DFT results

- Y3Sc3IrTe2 (P31m), neutral iridium interstitial, 27-atom supercell: r2SCAN meta-GGA N(E) within ~0.4 eV of EF 0.751 states/eV per atom
- La6As2SbBi2P (C2/m): r2SCAN meta-GGA N(E) within ~0.4 eV of EF 0.147 states/eV per atom, alloy formation enthalpy from the C2/m parent compounds La6As2SbBi3 and La6As2SbP3 11.32 meV atom⁻¹
- Sc4NS (C2/m), sulfur-site carbon, substituted fraction x = 1/6: DFT-LDA N(E) within ~0.4 eV of EF 0.703 states/eV per atom
- Fr2CuF5 (P4/mmm), fluorine-site oxygen (5-fold site), 20% O substitution: BLYP+U (remark: doubtful) N(E) within ~0.4 eV of EF 0.323 states/eV per atom, near-EF spin polarization -82.65 %, total magnetic moment per cell 3 μB
- VMo3Ga2C2 (P3m1), neutral vacancy on the carbon sublattice (next to 6 Mo), 32-atom supercell: HSE06 hybrid DFT N(E) within ~0.4 eV of EF 0.394 states/eV per atom
- Y2Rh3Ge (R-3m), Si substituting for Ge, 1 in 4: r²SCAN+SOC N(E) within ~0.4 eV of EF 0.502 states/eV per atom
- ZrPtSi (P63mc), neutral Pt vacancy, 36-atom cell: r²SCAN+SOC N(E) within ~0.4 eV of EF 0.244 states/eV per atom
- TiAl3-type TaPd3, tantalum-site silver, substituted fraction x = 1/9: r²SCAN+rVV10 N(E) within ~0.4 eV of EF 0.432 states/eV per atom